Relaxed structures from a DFT study of these cases:
- tetrakis(dimethylamido)hafnium adsorbed on a full inhibitor layer of (3-aminopropyl)triethoxysilane (bound by APTES → SiC9H22NO3* + H*; 1.7 per nm²) on amorphous Si3N4 with 4.3 NH2 and 4.3 NH per nm²
- the reaction [C9H21NO3Si]H* + Hf(NMe2)4 → [C9H21NO3Si]Hf(NMe2)3* + HNMe2 (Hf(NMe2)4 = tetrakis(dimethylamido)hafnium) at a full inhibitor layer of (3-aminopropyl)triethoxysilane (bound by APTES → SiC9H22NO3* + H*; 1.7 per nm²) on amorphous Si3N4 with 4.3 NH2 and 4.3 NH per nm²
- the reaction N-H* + Hf(NMe2)4 → N-Hf(NMe2)3* + HNMe2 (Hf(NMe2)4 = tetrakis(dimethylamido)hafnium) at a full inhibitor layer of (3-aminopropyl)triethoxysilane (bound by APTES → SiC9H22NO3* + H*; 1.7 per nm²) on amorphous Si3N4 with 4.3 NH2 and 4.3 NH per nm²
- tetrakis(dimethylamido)hafnium adsorbed on a full inhibitor layer of (3-aminopropyl)triethoxysilane (bound by APTES → SiC9H22NO3* + H*; 1.7 per nm²), less one molecule per cell, on amorphous Si3N4 with 4.3 NH2 and 4.3 NH per nm²
- the reaction N-H* + Hf(NMe2)4 → N-Hf(NMe2)3* + HNMe2 (Hf(NMe2)4 = tetrakis(dimethylamido)hafnium) at a full inhibitor layer of (3-aminopropyl)triethoxysilane (bound by APTES → SiC9H22NO3* + H*; 1.7 per nm²), less one molecule per cell, on amorphous Si3N4 with 4.3 NH2 and 4.3 NH per nm²
- the reaction [C9H21NO3Si]H* + Hf(NMe2)4 → [C9H21NO3Si]Hf(NMe2)3* + HNMe2 (Hf(NMe2)4 = tetrakis(dimethylamido)hafnium) at a full inhibitor layer of (3-aminopropyl)triethoxysilane (bound by APTES → SiC9H22NO3* + H*; 1.7 per nm²), less one molecule per cell, on amorphous Si3N4 with 4.3 NH2 and 4.3 NH per nm²

They can include metastable forms and reference structures, such as a clean host or a free molecule. Learned potentials proposed many of the starting structures, and made any amorphous part.

A slab (C26H98HfN52O6Si33), relaxed in r2SCAN+rVV10 with the first 39 atoms held:
216
Lattice="10.7284 0 0 0.5929 10.8538 0 0 0 32.5" pbc="T T F"
H 2.188 4.547 6
H 5.754 2.33 6.18
H 10.494 4.261 6.169
H 3.997 7.335 6.398
H 6.981 8.052 6.418
H 3.483 2.948 6.589
H 6.258 10.457 6.727
H 5.228 4.859 6.786
Si 1.007 4.577 6.898
H 1.956 8.568 7.009
H 10.335 1.802 7.179
N 3.734 6.919 7.282
Si 5.192 1.868 7.478
N 3.711 2.662 7.536
N 8.811 6.255 7.483
H 2.967 10.382 7.474
N 5.474 0.144 7.553
H 8.732 0.884 7.606
H 11.187 8.916 7.608
N 0.959 6.191 7.706
Si 7.428 7.49 7.714
N 8.138 0.096 7.828
Si 4.791 5.75 7.882
Si 2.231 7.385 7.867
N 10.335 8.554 8.019
N 1.193 3.546 8.275
Si 10.277 6.88 8.401
N 3.258 10.443 8.433
Si 10.619 2.415 8.501
N 6.178 6.616 8.522
Si 6.697 0.455 8.707
N 6.376 2.136 8.839
Si 2.889 3.427 8.774
Si 9.291 9.658 8.783
Si 8.696 4.95 8.914
N 7.897 8.588 8.904
N 9.094 3.269 8.985
N 3.942 4.813 9.137
N 2.371 7.853 9.543
Si 2.219 0.782 9.61
N 0.51 1.167 9.554
Si 3.467 9.246 9.619
Si 7.535 3.022 9.805
N 9.805 5.954 9.788
N 7.271 4.739 9.891
N 3.061 2.228 9.993
N 4.947 8.6 10.005
Si 6.604 8.92 10.006
Si 6.416 6.191 10.216
N 7.004 10.537 10.331
N 9.513 10.7 10.295
Si 3.966 4.991 10.844
N 3.296 10.515 10.81
Si 10.431 0.348 10.861
Si 2.016 7.025 11.121
N 6.929 7.635 11.146
N 5.024 6.204 11.25
N 2.353 5.282 11.321
N 0.838 9.661 11.282
N 8.064 2.529 11.377
H 1.834 9.639 11.436
Si 10.076 5.756 11.451
Si 8.311 10.433 11.496
Si 3.63 2.334 11.638
N 4.652 3.65 11.586
Si 4.752 7.874 11.63
N 0.428 7.047 11.733
N 10.579 4.136 11.863
H 7.302 2.597 12.05
N 3.044 7.923 12.21
N 8.979 8.905 12.223
N 10.486 1.313 12.318
Si 9.544 2.783 12.301
Si 10.67 8.618 12.275
Si 4.086 10.541 12.333
N 4.472 1.066 12.382
H 5.276 3.782 12.377
Si 1.496 4.181 12.392
N 8.795 6.093 12.54
Si 7.938 7.562 12.533
N 2.201 2.61 12.595
N 5.135 9.197 12.704
H 6.088 9.55 12.717
N 7.101 0.237 12.981
H 8.349 5.321 13.02
Si 1.243 1.307 13.355
N 2.734 10.612 13.411
Si 5.718 1.116 13.577
Si 2.418 8.888 13.637
N 0.701 8.77 13.828
H 8.186 10.659 13.757
N 6.115 2.741 13.905
N 8.967 3.126 13.901
N 1.457 4.901 14.03
N 7.036 7.495 13.993
H 7.082 3.019 14.095
H 0.621 5.478 14.08
H 2.221 5.563 14.168
H 6.289 8.14 14.2
H 5.465 3.296 14.44
H 9.526 3.799 14.429
H 8.969 2.289 14.477
H 0.439 8.046 14.488
H 4.002 4.847 14.575
H 3.939 7.527 14.743
H 7.523 7.205 14.829
N 0.908 1.875 14.921
H 5.558 10.201 14.919
N 5.223 0.32 15.016
N 3.189 8.16 14.977
H 10.117 10.539 14.995
H 0.232 1.272 15.423
H 9.476 6.481 15.387
C 4.224 4.916 15.644
H 7.861 1.26 15.808
H 5.18 4.393 15.826
H 0.481 6.541 15.778
H 4.446 5.97 15.881
H 4.414 2.017 15.963
N 10.121 10.816 15.976
C 4.5 0.937 16.127
Hf 1.282 3.55 16.08
C 10.244 6.154 16.116
H 3.468 0.569 16.159
H 8.182 4.477 16.266
N 10.289 4.721 16.264
C 3.277 8.702 16.325
H 2.807 9.693 16.33
H 8.044 10.482 16.333
C 8.216 0.412 16.398
H 0.743 9.296 16.432
N 3.182 4.378 16.483
H 9.773 8.82 16.645
H 4.326 8.874 16.612
C 10.495 9.645 16.747
C 9.068 4.252 16.888
H 9.099 3.171 17.042
H 10.038 6.655 17.068
H 1.583 7.628 17.069
H 8.272 0.736 17.443
H 3.096 6.86 17.436
C 2.605 7.833 17.385
H 1.122 0.665 17.459
C 5.184 0.693 17.476
H 6.068 1.337 17.535
H 6.153 10.519 17.503
C 3.725 4.344 17.831
H 10.543 9.9 17.808
N 0.921 2.699 17.925
H 4.607 3.682 17.888
H 8.9 4.726 17.868
H 4.074 5.338 18.16
H 8.226 7.212 18.167
C 0.832 1.307 18.292
H 10.533 1.034 18.592
H 3.646 1.797 18.55
H 2.991 3.998 18.555
H 2.336 9.576 18.615
C 4.278 0.914 18.691
H 3.585 0.074 18.797
H 0.618 4.591 18.817
C 2.599 8.519 18.753
H 8.516 8.819 18.852
C 0.59 3.525 19.068
H 6.533 4.854 19.099
C 8.345 7.77 19.098
H 1.482 1.073 19.15
H 3.604 8.516 19.19
O 10.738 7.409 19.266
H 10.312 3.294 19.457
H 7.41 7.706 19.656
H 1.296 3.357 19.9
C 9.483 7.214 19.927
Si 1.394 7.873 19.998
H 9.345 6.138 20.082
Si 5.247 1.121 20.249
C 6.435 4.885 20.186
H 8.95 10.413 20.216
O 6.125 2.51 20.312
H 4.546 3.863 20.251
O 6.942 10.778 20.348
H 6.005 5.847 20.469
H 7.432 4.801 20.623
C 5.551 3.764 20.674
O 2.109 6.625 20.791
H 9.505 7.698 20.909
C 8.237 10.807 20.947
H 2.73 10.126 20.973
O 0.946 9.05 21.057
H 7.935 0.986 21.163
H 0.147 0.798 21.252
H 0.582 5.348 21.359
O 4.168 1.115 21.492
H 2.746 4.19 21.719
C 1.914 9.904 21.671
H 5.448 3.81 21.765
C 1.426 5.889 21.804
H 7.82 8.98 21.995
C 0.664 0.343 22.099
C 8.263 9.956 22.2
H 1.421 1.047 22.449
C 2.384 4.914 22.45
H 2.355 9.385 22.53
H 9.292 9.804 22.527
H 1.021 6.581 22.554
C 4.59 1.303 22.841
H 10.668 0.176 22.898
H 5.667 1.514 22.881
H 3.243 5.443 22.867
H 7.699 10.421 23.011
H 4.075 2.186 23.236
H 5.319 10.048 23.247
H 1.884 4.37 23.255
C 4.265 0.084 23.677
H 3.781 10.778 23.722
H 4.636 0.211 24.697

A slab (C24H91HfN51O6Si33), relaxed in r2SCAN+rVV10 with the first 39 atoms held:
206
Lattice="10.7284 0 0 0.5929 10.8538 0 0 0 32.5" pbc="T T F"
H 2.188 4.547 6
H 5.754 2.33 6.18
H 10.494 4.261 6.169
H 3.997 7.335 6.398
H 6.981 8.052 6.418
H 3.483 2.948 6.589
H 6.258 10.457 6.727
H 5.228 4.859 6.786
Si 1.007 4.577 6.898
H 1.956 8.568 7.009
H 10.335 1.802 7.179
N 3.734 6.919 7.282
Si 5.192 1.868 7.478
N 3.711 2.662 7.536
N 8.811 6.255 7.483
H 2.967 10.382 7.474
N 5.474 0.144 7.553
H 8.732 0.884 7.606
H 11.187 8.916 7.608
N 0.959 6.191 7.706
Si 7.428 7.49 7.714
N 8.138 0.096 7.828
Si 4.791 5.75 7.882
Si 2.231 7.385 7.867
N 10.335 8.554 8.019
N 1.193 3.546 8.275
Si 10.277 6.88 8.401
N 3.258 10.443 8.433
Si 10.619 2.415 8.501
N 6.178 6.616 8.522
Si 6.697 0.455 8.707
N 6.376 2.136 8.839
Si 2.889 3.427 8.774
Si 9.291 9.658 8.783
Si 8.696 4.95 8.914
N 7.897 8.588 8.904
N 9.094 3.269 8.985
N 3.942 4.813 9.137
N 2.371 7.853 9.543
N 0.514 1.164 9.548
Si 2.224 0.784 9.611
Si 3.467 9.248 9.622
Si 7.532 3.024 9.796
N 9.804 5.957 9.788
N 7.272 4.74 9.89
N 3.062 2.231 9.998
N 4.947 8.602 10.007
Si 6.603 8.921 10.006
Si 6.412 6.191 10.216
N 7.007 10.537 10.332
N 9.52 10.686 10.288
Si 10.436 0.338 10.85
Si 3.961 4.991 10.846
N 3.304 10.521 10.814
Si 2.015 7.027 11.127
N 6.924 7.635 11.147
N 5.02 6.205 11.247
N 2.348 5.282 11.325
N 0.843 9.655 11.291
N 8.062 2.525 11.359
Si 10.075 5.759 11.449
H 1.838 9.637 11.451
Si 8.32 10.431 11.491
Si 3.629 2.332 11.65
N 4.644 3.652 11.598
Si 4.756 7.876 11.633
N 0.427 7.047 11.746
N 10.573 4.133 11.846
H 7.303 2.584 12.033
N 3.046 7.925 12.213
N 8.979 8.901 12.219
N 10.483 1.311 12.296
Si 9.541 2.778 12.277
Si 10.671 8.621 12.294
Si 4.094 10.543 12.34
N 4.477 1.072 12.412
H 5.264 3.787 12.392
Si 1.485 4.172 12.386
N 8.794 6.09 12.538
Si 7.938 7.562 12.531
N 2.191 2.601 12.6
N 5.141 9.198 12.71
H 6.094 9.55 12.724
N 7.136 0.267 12.966
H 8.326 5.313 12.99
Si 1.229 1.292 13.337
N 2.739 10.611 13.413
Si 5.756 1.136 13.577
Si 2.418 8.886 13.646
H 8.251 10.727 13.745
N 0.704 8.779 13.845
N 6.121 2.775 13.908
N 8.953 3.123 13.871
N 1.418 4.856 14.032
H 0.665 5.543 14.042
N 7.036 7.488 13.992
H 7.096 3.046 14.073
H 2.249 5.407 14.247
H 6.31 8.154 14.207
H 9.466 3.841 14.383
H 8.955 2.304 14.47
H 5.496 3.298 14.503
H 11.158 8.085 14.531
H 3.991 7.595 14.74
H 7.526 7.187 14.823
N 0.851 1.826 14.91
H 3.899 4.445 14.872
N 5.358 0.335 15.044
N 3.192 8.158 14.987
H 5.712 10.207 14.972
H 9.57 6.618 15.28
H 0.288 1.128 15.397
H 0.522 6.501 15.848
C 4.004 4.726 15.926
H 7.991 4.765 15.946
H 4.692 2.044 16.05
H 4.275 5.795 15.965
Hf 1.018 3.542 16.099
C 10.221 6.23 16.086
H 3.588 0.698 16.154
C 4.655 0.957 16.159
N 10.092 4.797 16.241
H 4.876 4.18 16.329
C 3.249 8.691 16.344
H 3.243 9.79 16.326
N 2.808 4.441 16.675
C 8.755 4.458 16.681
H 8.653 3.381 16.836
H 4.201 8.397 16.804
H 1.157 8.572 16.803
H 9.969 6.774 17.004
H 2.066 7.118 17.188
C 2.102 8.211 17.225
H 1.239 0.666 17.302
H 8.133 8.03 17.341
C 5.277 0.584 17.502
H 6.03 10.356 17.53
H 6.276 1.034 17.555
H 8.502 4.955 17.629
N 0.485 2.558 17.831
C 0.73 1.165 18.13
C 3.045 4.736 18.076
H 3.42 5.764 18.213
H 10.525 0.613 18.342
C 7.843 8.075 18.393
H 3.924 1.965 18.494
H 3.807 4.067 18.509
H 6.961 7.447 18.538
H 7.577 9.104 18.637
C 4.404 0.998 18.693
H 2.136 4.646 18.67
C 2.232 8.697 18.669
H 2.311 9.787 18.679
H 3.578 0.289 18.811
H 10.459 4.265 18.803
H 6.293 4.71 18.877
H 1.372 1.057 19.02
C 10.621 3.2 18.987
O 10.146 8.364 18.986
H 9.19 6.537 19.097
H 3.167 8.325 19.107
H 9.653 2.747 19.258
C 8.976 7.599 19.273
Si 0.838 8.194 19.78
H 0.546 3.11 19.87
C 6.522 4.816 19.94
H 7.603 4.726 20.067
O 1.057 6.626 20.196
Si 5.328 1.138 20.286
H 6.214 5.812 20.265
H 8.706 7.706 20.331
H 8.9 10.206 20.263
O 6.286 2.469 20.384
O 6.929 10.724 20.437
H 4.723 3.829 20.601
C 5.808 3.76 20.751
H 2.592 10.072 20.962
C 8.243 10.672 21.001
H 10.452 5.349 21.098
O 0.742 9.123 21.126
H 8.02 0.834 21.177
H 0.126 0.898 21.155
H 2.037 4.395 21.23
C 0.582 5.976 21.369
O 4.194 1.202 21.475
C 1.767 9.95 21.673
H 5.997 3.911 21.821
C 0.602 0.451 22.03
C 1.686 5.126 21.96
H 10.966 6.718 22.1
H 7.733 8.908 22.117
H 2.531 5.752 22.256
C 8.235 9.864 22.281
H 1.398 1.12 22.361
H 2.175 9.453 22.56
H 9.259 9.663 22.6
H 10.584 0.366 22.822
C 4.569 1.376 22.84
H 1.325 4.588 22.84
H 5.647 1.574 22.921
H 7.71 10.388 23.082
H 4.051 2.263 23.22
H 5.279 10.12 23.245
H 3.716 10.848 23.64
C 4.202 0.154 23.654
H 4.518 0.277 24.692

A slab (C18H74N48O6Si33), relaxed in r2SCAN+rVV10 with the first 39 atoms held:
179
Lattice="10.7284 0 0 0.5929 10.8538 0 0 0 30" pbc="T T F"
H 2.188 4.547 6
H 5.754 2.33 6.18
H 10.494 4.261 6.169
H 3.997 7.335 6.398
H 6.981 8.052 6.418
H 3.483 2.948 6.589
H 6.258 10.457 6.727
H 5.228 4.859 6.786
Si 1.007 4.577 6.898
H 1.956 8.568 7.009
H 10.335 1.802 7.178
N 3.734 6.919 7.282
Si 5.192 1.868 7.478
N 3.711 2.662 7.536
N 8.811 6.255 7.483
H 2.967 10.382 7.474
N 5.474 0.144 7.553
H 8.732 0.884 7.606
H 11.187 8.916 7.608
N 0.959 6.191 7.706
Si 7.428 7.49 7.714
N 8.138 0.096 7.828
Si 4.791 5.75 7.882
Si 2.231 7.385 7.867
N 10.335 8.554 8.019
N 1.193 3.546 8.275
Si 10.277 6.88 8.401
N 3.258 10.443 8.433
Si 10.619 2.415 8.501
N 6.178 6.616 8.522
Si 6.697 0.455 8.707
N 6.376 2.136 8.839
Si 2.889 3.427 8.774
Si 9.291 9.658 8.783
Si 8.696 4.95 8.914
N 7.897 8.588 8.904
N 9.094 3.269 8.985
N 3.942 4.813 9.137
N 2.371 7.853 9.543
N 0.513 1.161 9.548
Si 2.228 0.783 9.614
Si 3.473 9.246 9.621
Si 7.535 3.027 9.798
N 9.813 5.941 9.781
N 7.261 4.735 9.872
N 3.062 2.228 10.003
N 4.949 8.591 10.018
Si 6.606 8.915 10.02
Si 6.419 6.187 10.217
N 6.997 10.537 10.342
N 9.503 10.698 10.291
Si 10.42 0.344 10.839
Si 3.948 4.999 10.844
N 3.333 10.523 10.813
Si 1.998 7.016 11.102
N 6.959 7.618 11.134
N 2.33 5.285 11.294
N 5.029 6.2 11.264
N 0.846 9.673 11.287
N 8.062 2.564 11.381
Si 10.096 5.736 11.442
H 1.844 9.644 11.423
Si 8.306 10.444 11.505
N 4.607 3.655 11.599
Si 4.715 7.866 11.634
Si 3.611 2.326 11.666
N 0.415 7.056 11.707
N 10.612 4.13 11.872
H 7.302 2.695 12.046
N 3.018 7.921 12.182
N 8.99 8.925 12.241
N 10.449 1.307 12.296
Si 9.548 2.807 12.281
H 5.28 3.786 12.348
Si 10.68 8.62 12.273
Si 4.121 10.537 12.346
Si 1.529 4.204 12.447
N 4.488 1.079 12.456
N 8.766 6.056 12.464
Si 7.981 7.558 12.494
N 2.168 2.567 12.613
N 5.087 9.156 12.739
N 7.152 0.31 12.986
H 6.023 9.334 13.077
H 8.536 5.363 13.165
Si 1.203 1.245 13.271
N 2.735 10.597 13.388
Si 5.796 1.214 13.582
Si 2.42 8.865 13.624
N 6.111 2.904 13.818
N 0.707 8.723 13.835
H 8.278 10.775 13.758
N 9.016 3.171 13.91
N 1.639 4.936 14.005
N 7.167 7.693 14.014
H 7.035 3.215 14.108
H 2.128 5.817 14.106
H 6.422 7.034 14.206
H 5.396 3.412 14.323
H 8.754 2.332 14.42
H 9.793 3.569 14.431
H 0.477 7.91 14.403
H 1.836 4.324 14.783
H 7.793 7.714 14.809
N 0.755 1.727 14.881
H 4.097 8.004 15.027
N 3.095 8.131 15.021
H 6.151 9.451 15.106
N 5.523 0.671 15.191
H 10.738 1.168 15.282
H 9.403 5.894 15.267
H 1.549 1.647 15.508
H 5.285 1.432 15.813
H 4.68 10.098 15.81
C 5.77 10.236 15.76
H 1.525 8.721 16.249
C 9.551 6.102 16.329
C 2.515 8.264 16.347
H 1.77 6.273 16.404
H 10.268 6.921 16.421
H 0.248 4.498 16.571
H 8.607 6.427 16.774
H 9.317 4.06 16.969
C 10.056 4.865 17.04
H 3.093 8.953 16.985
H 3.344 6.436 17.148
C 2.365 6.92 17.056
H 6.629 7.879 17.12
H 7.437 10.208 17.12
C 6.356 10.034 17.152
H 5.006 8.377 17.514
C 6.061 8.628 17.684
H 1.173 2.075 17.759
H 5.946 10.791 17.834
O 10.265 5.126 18.425
C 1.726 7.057 18.443
H 0.92 7.803 18.41
C 0.999 2.13 18.835
O 2.08 4.32 18.877
H 10.715 2.507 18.993
Si 0.973 5.503 19.113
H 1.063 1.12 19.249
H 2.461 7.441 19.159
H 3.029 2.604 19.388
H 3.932 10.12 19.421
C 2.028 3.035 19.486
Si 6.361 8.392 19.49
O 7.955 8.471 19.825
O 5.683 6.95 19.855
H 10.16 9.926 20.056
O 5.672 9.574 20.403
C 4.265 9.795 20.417
H 4.501 4.701 20.506
H 1.821 3.143 20.558
H 10.521 8.262 20.551
H 3.741 8.858 20.645
O 0.628 5.657 20.703
H 9.326 6.068 20.754
C 10.008 9.181 20.839
C 8.532 8.933 21.047
H 3.867 0.925 21.227
H 9.77 4.416 21.182
H 3.552 6.011 21.209
C 5.68 6.374 21.159
C 4.487 5.455 21.295
C 10.068 5.465 21.289
H 6.615 5.817 21.3
H 8.024 9.848 21.368
H 2.272 0.191 21.467
C 3.938 10.847 21.451
H 8.379 8.177 21.828
H 10.461 9.551 21.762
H 5.645 7.164 21.922
H 4.501 4.952 22.264
H 4.243 10.513 22.444
C 10.133 5.852 22.747
H 10.42 6.9 22.852
H 9.16 5.709 23.222
H 10.868 5.243 23.275

A slab (C26H98HfN52O6Si33), relaxed in r2SCAN+rVV10 with the first 39 atoms held:
216
Lattice="10.7284 0 0 0.5929 10.8538 0 0 0 32.5" pbc="T T F"
H 2.188 4.547 6
H 5.754 2.33 6.18
H 10.494 4.261 6.169
H 3.997 7.335 6.398
H 6.981 8.052 6.418
H 3.483 2.948 6.589
H 6.258 10.457 6.727
H 5.228 4.859 6.786
Si 1.007 4.577 6.898
H 1.956 8.568 7.009
H 10.335 1.802 7.179
N 3.734 6.919 7.282
Si 5.192 1.868 7.478
N 3.711 2.662 7.536
N 8.811 6.255 7.483
H 2.967 10.382 7.474
N 5.474 0.144 7.553
H 8.732 0.884 7.606
H 11.187 8.916 7.608
N 0.959 6.191 7.706
Si 7.428 7.49 7.714
N 8.138 0.096 7.828
Si 4.791 5.75 7.882
Si 2.231 7.385 7.867
N 10.335 8.554 8.019
N 1.193 3.546 8.275
Si 10.277 6.88 8.401
N 3.258 10.443 8.433
Si 10.619 2.415 8.501
N 6.178 6.616 8.522
Si 6.697 0.455 8.707
N 6.376 2.136 8.839
Si 2.889 3.427 8.774
Si 9.291 9.658 8.783
Si 8.696 4.95 8.914
N 7.897 8.588 8.904
N 9.094 3.269 8.985
N 3.942 4.813 9.137
N 2.371 7.853 9.543
Si 2.232 0.786 9.619
N 0.517 1.171 9.559
Si 3.467 9.247 9.622
Si 7.544 3.02 9.795
N 9.799 5.952 9.78
N 7.26 4.73 9.877
N 3.084 2.227 10.01
N 4.94 8.588 10.014
Si 6.595 8.912 10.009
Si 6.421 6.191 10.209
N 6.986 10.533 10.334
N 9.496 10.699 10.286
Si 10.406 0.359 10.846
N 3.331 10.522 10.818
Si 3.938 5.002 10.856
Si 1.987 7.009 11.09
N 6.962 7.615 11.113
N 5.029 6.2 11.247
N 2.316 5.271 11.279
N 0.841 9.685 11.286
N 8.064 2.555 11.37
Si 10.072 5.745 11.44
H 1.839 9.66 11.416
Si 8.297 10.413 11.491
Si 4.699 7.862 11.627
Si 3.593 2.318 11.7
N 0.408 7.053 11.698
H 5.545 3.636 11.827
N 4.54 3.701 11.762
N 10.574 4.128 11.824
H 7.445 2.007 11.959
N 3.004 7.91 12.167
N 8.997 8.925 12.213
N 10.424 1.311 12.312
Si 9.533 2.816 12.299
Si 10.682 8.621 12.264
Si 1.483 4.197 12.412
Si 4.11 10.526 12.356
N 4.469 1.073 12.496
N 8.758 6.075 12.478
Si 7.976 7.577 12.473
N 2.124 2.568 12.583
N 5.075 9.149 12.729
N 7.155 0.349 12.941
H 8.496 5.378 13.164
H 5.971 9.243 13.195
Si 1.192 1.228 13.286
N 2.72 10.583 13.395
Si 2.405 8.848 13.614
H 7.801 0.089 13.683
Si 5.739 1.067 13.697
N 0.695 8.715 13.829
H 6.911 3.19 13.895
N 9.047 3.246 13.911
H 5.282 3.362 13.881
N 1.524 4.914 13.976
N 7.147 7.813 13.951
H 1.98 5.811 14.105
N 6.036 2.745 14.174
H 6.381 7.195 14.178
H 9.63 3.947 14.355
H 0.466 7.904 14.4
H 8.701 2.593 14.613
H 1.778 4.29 14.726
H 5.921 5.016 14.726
H 7.759 7.874 14.753
N 0.878 1.621 14.933
H 4.093 7.951 14.943
N 3.091 8.089 14.984
H 10.767 2.159 15.102
H 9.329 0.342 15.151
N 5.496 0.543 15.283
H 7.454 5.649 15.329
H 6.201 9.278 15.383
H 0.871 0.811 15.541
H 8.369 10.418 15.529
H 3.466 2.209 15.572
C 6.448 5.317 15.633
H 3.764 4.511 15.79
H 4.657 9.956 15.835
C 8.583 0.167 15.945
C 5.739 10.123 15.903
H 5.93 6.217 16.013
H 9.691 8.389 16.069
C 2.621 8.284 16.345
H 1.543 8.45 16.339
N 8.071 1.384 16.537
N 3.727 2.532 16.503
H 8.967 6.831 16.5
Hf 6.147 2.221 16.556
H 0.326 3.947 16.567
C 3.328 3.938 16.608
H 2.241 4.038 16.595
N 6.508 4.292 16.639
H 9.381 4.508 16.56
H 10.719 5.675 16.563
H 8.021 8.319 16.643
H 9.69 10.411 16.702
H 2.352 6.227 16.804
C 9.014 7.886 16.762
H 3.061 9.18 16.818
C 10.382 4.713 16.949
H 9.994 2.175 17.007
H 3.998 6.784 16.961
H 3.091 0.646 17.171
C 2.959 7.056 17.178
C 2.957 1.694 17.439
H 1.89 1.935 17.393
C 6.154 10.063 17.382
C 9.045 1.891 17.479
H 3.683 4.368 17.54
H 7.23 10.236 17.451
H 7.726 5.652 17.709
H 6.349 7.907 17.688
H 5.096 0.043 17.92
C 6.889 4.959 17.877
H 4.747 8.529 17.905
H 8.652 2.764 17.997
C 5.795 8.759 18.096
H 9.298 1.136 18.243
O 10.875 7.792 18.247
C 9.488 8.085 18.184
H 6.069 5.569 18.29
H 3.316 1.844 18.453
C 10.371 4.723 18.465
H 9.342 9.123 18.499
H 7.193 4.248 18.643
N 5.969 2.158 18.658
C 2.78 7.233 18.691
H 9.507 5.289 18.828
H 10.282 3.712 18.866
H 8.917 7.47 18.887
H 7.331 0.574 18.971
H 4.62 3.76 18.972
O 0.849 5.266 18.994
H 3.043 8.252 18.982
H 3.469 6.583 19.236
Si 1.065 6.874 19.22
H 2.765 10.374 19.398
C 6.75 1.304 19.528
C 5.19 3.015 19.523
Si 5.962 8.714 19.945
H 7.453 1.896 20.144
H 6.102 0.757 20.226
H 4.486 2.439 20.15
H 5.836 3.568 20.228
O 5.524 7.194 20.377
O 7.498 9.042 20.389
C 2.756 10.586 20.471
H 2.451 0.775 20.613
O 5.035 9.809 20.738
O 0.755 7.242 20.787
H 1.734 10.448 20.833
H 9.45 10.808 20.786
H 9.347 5.54 21.038
H 3.37 8.624 21.115
H 10.018 9.187 21.222
C 3.7 9.664 21.212
H 4.263 5.052 21.256
C 9.369 10.01 21.526
C 7.934 9.549 21.647
H 1.025 5.375 21.653
C 5.587 6.687 21.706
H 6.495 6.081 21.801
C 0.477 6.307 21.828
C 9.721 6.033 21.938
C 4.358 5.852 21.993
H 3.457 6.465 21.952
H 7.281 10.372 21.958
H 9.169 6.964 22.07
H 3.703 9.909 22.279
H 5.661 7.51 22.43
H 7.851 8.76 22.406
H 9.721 10.396 22.486
H 9.516 5.38 22.79
H 0.853 6.749 22.755
H 4.426 5.401 22.985
